First-principles data

PBE+D3(BJ) run on TaTe2 (P63/mmc) (remark: without LO-TO splitting) finished: highest phonon wavenumber at q = 0 (without LO–TO splitting) = 218 cm-1
PBEsol run on LiTiAg2 (Fm-3m) (remark: without LO-TO splitting) finished: highest phonon wavenumber at q = 0 (without LO–TO splitting) = 373 cm-1
PET-OMat-S (machine-learned potential) run on Mg3PH3 (Pm-3m) (remark: without LO-TO splitting) finished: highest phonon wavenumber at q = 0 (without LO–TO splitting) = 632 cm-1
PBE+D3(BJ) run on CdI2-type PtSe2, at 2 GPa (remark: without LO-TO splitting) finished: highest phonon wavenumber at q = 0 (without LO–TO splitting) = 219 cm-1